Formula & Space group & Functional & Formation energy [eV per atom] \\
\hline
Fe4CoPd3 & Im-3m & DFT (r2SCAN) & 0.00 \\